Simulation summary

Crystal & Space group & Case & experimental value & Method & Remark & Result \\
\hline
Ruddlesden–Popper Sr3Ti2O7 & I4/mmm, tetragonal & point defect W(Ti), 1 in 4 & - & PBEsol & - & cell parameter a 3.906 angstrom; c-axis lattice parameter 20.37 angstrom; ⟨d⟩ from the doped site to its 6 NNs 1.956 angstrom; volume change per atom 1.385 % \\
ZrAu intermetallic & P4/nmm, tetragonal & point defect In(Au), 1 in 16 & - & SOGGA & doubtful: it includes the strain energy of another functional's geometry & energy of substitution 0.79 eV \\
famatinite (Cu3SbS4) & - & point defect Ti(Sb), 1 in 4 & - & SevenNet-l3i5 (machine-learned potential) & - & energy of substitution -3.08 eV \\
CoNi2Sn4 & C2/m & (110) surface, 7.6 Å film & - & r2SCAN & - & average nearest-neighbor distance 2.504 angstrom; distance between the top and bottom atomic planes of the slab 6.784 angstrom; min. internuclear distance 2.464 angstrom \\
RbNa2NiO2 (rubidium sodium nickel oxide) & I4/mmm, tetragonal & - & - & r2SCAN & - & cell parameter a 4.616 angstrom; c-axis lattice parameter 9.444 angstrom; mass density 3.666 g/cm³; average nearest-neighbor distance 2.168 angstrom; min. internuclear distance 1.756 angstrom \\
NaLi2Sb (sodium lithium antimonide) & Fm-3m, cubic & neutral point defect Na(Li), 32-atom cell & - & r2SCAN & - & calculated max. energy gap near EF 1.208 eV; calculated occupied-unoccupied gap 1.208 eV \\
InAl5Sb6 (indium aluminum antimonide) & Pm, monoclinic & neutral point defect V(Sb) (site 5 of 6), 24-atom cell & - & HSE06 & doubtful & total magnetic moment per cell 0.000 Bohr magnetons; maximum spin magnetic moment on a single atom 0.000 Bohr magnetons \\
CsKNaP & P-3m1 & (10-10) surface, 4.5 Å film & - & HLE16 & - & calculated Eg 0.28 eV \\
Y5ScGa2O2 & Amm2 & - & - & MACE-MPA-0 (machine-learned potential) & - & ΔHf -1.51 eV/atom \\
FrAu3Se2 (francium gold selenide) & C2/m, monoclinic & - & - & r2SCAN & - & calculated Eg 2.37 eV \\
ZrSe2Br2 & P-1, triclinic & - & - & rVV10 & - & lowest optical phonon frequency at Γ (imaginary shown as negative) 57.29 cm-1 \\
Ge8S3SeTe4 & Cm & - & - & PBEsol & - & ΔHf -0.16 eV/atom \\
Ba2ZnTe2F2 & P-4m2, tetragonal & point defect Ga(Zn), 1 in 4 & - & PBEsol & - & calculated max. energy gap near EF 0.895 eV; calculated occupied-unoccupied gap 0.000 eV \\
Cd3SeTe2 & P-4m2 & As substituting for Te (site 2 of 3), 1 in 8 & - & r2SCAN & - & cell parameter a 4.479 angstrom; c-axis lattice parameter 19.36 angstrom; ⟨d⟩ from the doped site to its 4 NNs 2.613 angstrom; volume change per atom -1.956 % \\
Ti3NiAg2Al15 intermetallic & Cm, monoclinic & - & - & r2SCAN & - & mass density 4.079 g/cm³; average nearest-neighbor distance 2.714 angstrom; cell parameter a 5.019 angstrom; b lattice parameter 8.696 angstrom; c-axis lattice parameter 15.44 angstrom; conventional unit cell angle β 96.27 deg \\
ordered In0.4Al0.6P (11-20) surface & R3m, rhombohedral & 4.0 Å film & - & r2SCAN & - & VBM depth below vacuum 6.03 eV \\
cristobalite SiO2 (101) surface & P41212, tetragonal & 12.3 Å film & SiO2 (amorphous): electron affinity = 0.9 eV (298 K) & PBEsol & - & CBM depth below vacuum 2.74 eV \\
In3Bi3Se3S5 & P1, triclinic & - & - & HSE06 & doubtful: it includes the strain energy of another functional's geometry & ΔHf -0.39 eV/atom \\
Ag3Hg2In3Te2Se6 & P1, triclinic & - & - & HISS & - & volume 29.5 Å3/atom \\
CoPtNi5 intermetallic & R3m, rhombohedral & (11-20) facet, 6.4 Å film & - & PBEsol & - & electronic DOS in a window of about ±0.2 eV centered on the Fermi energy 1.541 states/eV per atom; spin polarization near EF -73.68 %; maximum spin magnetic moment on a single atom 1.938 Bohr magnetons \\
Mo3SnS7Te & P3m1, trigonal & point defect Sb(Mo) (site 1 of 3), 8.33% Sb & - & r2SCAN+rVV10 & - & electronic DOS in a window of about ±0.4 eV centered on the Fermi energy 0.129 states/eV per atom \\
CdS (cadmium sulfide) & R3m, rhombohedral & (11-20) facet, 4.1 Å film & - & PET-OMat-S (machine-learned potential) & - & specific surface energy 0.28 J/m2 \\
TlHBr2 (100) surface & I4/mcm, tetragonal & 14.7 Å film & - & GLLB-SC & - & calculated minimum direct band gap 4.964 eV \\
Ti6Ni7Al16 & Fm-3m & - & - & PBEsol & - & ΔHf -0.58 eV/atom \\